DFT results

With r2SCAN, we obtain for an O atom (bonded to 2 In, 1 Ga and 1 Zn at 1.88 to 2.51 Å) in amorphous phase of InGaZnO4 (3 K/ps quench) (no defects, quench #5) (remark: such values missed their lab check; a learned potential made the glass) a ¹⁷O C_Q of -2.16 MHz and a quadrupolar asymmetry parameter ηQ of 0.70.